At the RPA+ on r2SCAN's orbitals level, Zr_i migration in ordered zinc-blende In0.5Ga0.5As (q=+2) shows a barrier height for (0 0 1) in-plane migration of 1.06 eV.
According to RPA+ on r2SCAN's orbitals, In migration by the interstitial mechanism in GaN (wurtzite, charge +1) (remark: In r2SCAN a form with the displaced host atom further from the guest, or the host further rearranged, lies up to 0.2 eV below the lowest compact form; this method missed its lab check) has a barrier height for (0 0 1) in-plane migration of 1.52 eV.